First-principles data

Rh2AgGe in Pm-3m | DFT (PBEsol) | energy of formation: -0.21 eV/atom